Simulation summary

ordered MoS₀.₂₅Te₁.₇₅ (P3m1, No. 156), V_Te⁰ defect (site 3 of 7), 36-atom supercell, referenced to the pure elements / SevenNet-0 (machine-learned potential) (remark: doubtful: it includes the strain energy of another functional's geometry) / defect formation energy 2.01 eV
ordered Fe₂Sb₀.₅As₀.₅ (P4mm, No. 99), V_Fe⁰ defect (next to 4 As, 4 Fe and 1 Sb), 24-atom supercell, referenced to the pure elements / GGA-PBEsol / defect formation energy -0.08 eV
In₃Ga₂PAs₄ (Cm, No. 8), V_As⁰ defect (site 2 of 4), 30-atom supercell, referenced to the pure elements / GGA-PBE / defect formation energy 2.75 eV
TiN (titanium nitride), V_Ti⁰ defect, 32-atom supercell, N-rich conditions / PET-OMAD-S (machine-learned potential) / defect formation energy -0.30 eV
InGaAlAs₃ (indium gallium aluminum arsenide) (Imm2, No. 44), Al_Ga⁰ defect, 30-atom supercell, referenced to the pure elements / LDA (remark: doubtful: it includes the strain energy of another functional's geometry) / defect formation energy -0.36 eV
alpha-PbO2-type ZnF₂, V_F⁰ defect, 24-atom supercell, F-rich conditions / SevenNet-0+D3(BJ) (machine-learned potential) / defect formation energy 4.40 eV
LiSrN (P42/mmc), neutral Sr interstitial, 24-atom cell, from the pure elements / GGA-PBE / defect formation energy 3.29 eV
CuRh2S4 (I41/amd), neutral Cu vacancy, 28-atom cell, from the pure elements / SevenNet-0 (machine-learned potential) / defect formation energy 0.61 eV